Simulation summary

hydroxylated α-quartz SiO2(0001) with 9.7 geminal Si–OH per nm², band of the O-H stretch of hydrogen-bonded OH bonded to Si (the lower in wavenumber of 2 such; one mode per cell) at the reacting site after the step O-H* + SiMe3(NMe2) → O-SiMe3* + HNMe2, cell area 1.4 nm² / r2SCAN+rVV10 (remark: such values missed their lab check in r2SCAN+rVV10; the product may have lower forms) / harmonic wavenumber 3338 cm-1 / harmonic wavenumber with D in place of H 2438 cm-1
hydroxylated monoclinic HfO2(001), with 7.6 bridging OH per nm², band of the antisymmetric Hf-O stretch of O bonded to three Hf (mixed with the symmetric Hf-O stretch of OH bonded to two Hf; the 3rd highest in wavenumber of 3 such; one mode per cell) at the reacting site after the step O-H* + HfCl4 → O-HfCl3* + HCl, 1.1 nm² cell / rev-vdW-DF2 (remark: such values missed their lab check in r2SCAN+rVV10; the product may have lower forms; less sure, as it couples to atoms that were held) / harmonic wavenumber 495 cm-1
monoclinic ZrO2, interstitial O next to interstitial O, charge -2, C1 symmetry, local vibrational mode: the only one, mainly a stretch of O-O / RPBE at r2SCAN's lattice (remark: its lab check passed, but had no case like this) / harmonic wavenumber 897 cm-1
Ir(111) covered by a quarter monolayer of fcc-hollow O in a (2×2) structure, band of the bend of CH bonded to two C and Ru (the 2nd highest in wavenumber of 6 such; one mode per cell) at the reacting site after the step RuCp2 → Ru(C5H5)* + C5H5*, cell area 1.0 nm² / rev-vdW-DF2 (remark: such values missed their lab check in r2SCAN+rVV10; the product may have lower forms) / harmonic wavenumber 1234 cm-1
hydroxyl-covered (0001) facet of hexagonal-phase La2O3 (10.0 OH/nm²), band of the O-H stretch of hydrogen-bonded OH bonded to two La and Mo (one mode per cell) at the reacting site after the step O-H* + MoO2Cl2 → O-MoO2Cl* + HCl, cell area 1.2 nm² / rev-vdW-DF2 (remark: such values missed their lab check in r2SCAN+rVV10; one of several forms of this termination; the product may have lower forms) / harmonic wavenumber 3428 cm-1
amorphous InGaZnO4 with 6.9 OH per nm², band of the O-H stretch of hydrogen-bonded OH bonded to Ga and In (one mode per cell) at the reacting site before the step O-H* + O-AlCl2* → (O)2AlCl* + HCl (earlier: AlCl3 monomer binds at O-H and loses Cl as HCl), 1.2 nm² cell / r2SCAN+rVV10 (remark: such values missed their lab check in r2SCAN+rVV10; one small patch, and a learned potential made the glass; other bonds also changed, which the equation doesn't show) / harmonic wavenumber 3340 cm-1 / harmonic wavenumber with D in place of H 2436 cm-1
β-Si3N4(10-10) with 4.5 NH2 and 4.5 NH per nm², band of the scissor of NH2 bonded to Si (4 modes per cell) at the reacting site after the step N-H* + HfCl4 → N-HfCl3* + HCl, 1.3 nm² cell / r2SCAN+rVV10 (remark: such values missed their lab check in r2SCAN+rVV10; the product may have lower forms) / harmonic wavenumber (intensity-weighted mean) 1577 cm-1 / harmonic wavenumber with D in place of H 1174 cm-1
ZnTe, H at an interstitial site, charge -1, C2v symmetry, local vibrational mode: the 3rd highest of 4, a bend or wag of H across its bonds to Zn and Zn / PBEsol at r2SCAN's lattice / harmonic wavenumber (64-site cell, one k-point) 635 cm-1
GaP, antisite P on the Ga sublattice, charge +1, Td symmetry, local vibrational mode: the 2nd highest of 2, 3-fold degenerate, in a phonon gap / r2SCAN (remark: its lab check passed, but had no case like this; the cell may be too small) / harmonic wavenumber 276 cm-1 / harmonic wavenumber (64-site cell, one k-point) 267 cm-1
CuAu-I ordered InGaAs2, In-site Si, In and Ga in alternate (001) planes (the real alloy is mostly random), charge +1, D2d symmetry, local vibrational mode: the highest of 2 / RPBE at r2SCAN's lattice / harmonic wavenumber (64-site cell, one k-point) 366 cm-1
GaN, interstitial N next to Ga-site B, charge +1, Cs symmetry, local vibrational mode: the 3rd highest of 8 / r2SCAN / harmonic wavenumber 789 cm-1 / harmonic wavenumber (¹⁰B in place of ¹¹B at the defect's B) 810 cm-1
uncovered (0001) face of ruthenium, band of the in-plane vibration of H bonded to three Ru (2 modes per cell) at the reacting site after the step RuCp2 → C10H9Ru* + H* (RuCp2 dissociates at a C-H bond of a ring), cell area 1.0 nm² / PBEsol (remark: such values missed their lab check in r2SCAN+rVV10; the product may have lower forms) / harmonic wavenumber (intensity-weighted mean) 829 cm-1
zircon-type HfSiO4, Hf-site La next to Si-site B, charge -1, Cs symmetry, local vibrational mode: the 2nd highest of 2, mostly of atoms other than the defect's B, in a phonon gap / HSE06 at r2SCAN's lattice (remark: its lab check passed, but had no case like this; may lie within the host's longitudinal optical band) / harmonic wavenumber 718 cm-1
AlN, N-site C next to Al-site B, charge -1, Cs symmetry, local vibrational mode: the only one, shared by the defect's B and C / HSE06 at r2SCAN's lattice (remark: may lie within the host's longitudinal optical band) / harmonic wavenumber 935 cm-1
OH-terminated amorphous Al2O3 (7.2 OH nm⁻²), band of the bend of OH bonded to two Al (the 2nd highest in wavenumber of 3 such; one mode per cell) at the reacting site before the step O-H* + HfCl4 → O-HfCl3* + HCl, cell area 1.1 nm² / PBEsol (remark: such values missed their lab check in r2SCAN+rVV10; one small patch, and a learned potential made the glass; other bonds also changed, which the equation doesn't show) / harmonic wavenumber 986 cm-1
clean Si0.25Ge0.75(001) (2 × 1), band of the wag of BH2 bonded to Si (one mode per cell) at the reacting site after the step BH3(g) → BH2* + H* (at the two atoms of one dimer (bare Si and bare Si)), cell area 2.5 nm² / r2SCAN+rVV10 (remark: the product may have lower forms) / harmonic wavenumber 856 cm-1 / harmonic wavenumber with D in place of H 662 cm-1
rhombohedral LaAlO3, H at an interstitial site next to H at an interstitial site, charge +2, Ci symmetry, local vibrational mode: the 3rd highest of 5, shared by the defect's H and H / PBEsol at r2SCAN's lattice / harmonic wavenumber 1153 cm-1
MgO, O-site N next to O-site N, charge +3, C2v symmetry, local vibrational mode: the highest of 2, mainly a stretch of N-N / r2SCAN (remark: its lab check passed, but had no case like this) / harmonic wavenumber 1836 cm-1 / harmonic wavenumber (¹⁵N in place of ¹⁴N at both of the defect's N) 1774 cm-1
2H-WSe2 (space group P63/mmc), O on Se's site next to P on Se's site, 2H polytype, at the measured lattice, charge 0, C1 symmetry, local vibrational mode: the 2nd highest of 7 / PBEsol / harmonic wavenumber 490 cm-1
uncovered (111) face of rhodium, band of the symmetric Rh-C stretch of CH bonded to two C and Rh (mixed with the skeletal bend at CH bonded to two C and Rh; 2 modes per cell) at the reacting site before the step C5H5* + H* → CpH (earlier: CpH dissociates at a bond to H), cell area 1.0 nm² / rev-vdW-DF2 (remark: such values missed their lab check in r2SCAN+rVV10) / harmonic wavenumber (intensity-weighted mean) 349 cm-1
AlAs, As-site O, charge -1, Cs symmetry, local vibrational mode: the 6th highest of 8, in a phonon gap / r2SCAN (remark: its lab check passed, but had no case like this) / harmonic wavenumber 244 cm-1 / harmonic wavenumber (¹⁸O in place of ¹⁶O at the defect's O) 237 cm-1
GaAs, H at an interstitial site next to antisite Ga on the As sublattice, charge -1, Cs symmetry, local vibrational mode: the 2nd highest of 3 / PBEsol at r2SCAN's lattice (remark: the cell may be too small) / harmonic wavenumber (64-site cell, one k-point) 1014 cm-1
InP, P-site N next to In-site Mg, charge -1, C3v symmetry, local vibrational mode: the highest of 4, mainly a stretch of Mg-N / RPBE at r2SCAN's lattice / harmonic wavenumber (64-site cell, one k-point) 464 cm-1
Si(110) surface with all other sites capped by H, band of the bend of SiH bonded to three Si (4 modes per cell) beside the reacting site before the step Ga(CH3)3(g) → Ga(CH3)2* + CH3* (at two bonded surface atoms (bare Si and bare Si)), cell area 1.3 nm² / rev-vdW-DF2 / harmonic wavenumber (intensity-weighted mean) 607 cm-1